BaDy2MnO5 [Pnma] by r²SCAN+U => C11 244 GPa, C12 75.4 GPa, C13 97.3 GPa, C22 292 GPa, C23 71.9 GPa, C33 198 GPa
SrSn2Br6·5H2O [C2/c] by r²SCAN+rVV10 => C44 7.5 GPa, C55 6.9 GPa, C66 7.8 GPa, C15 2.0 GPa, C25 1.2 GPa, C35 -3.1 GPa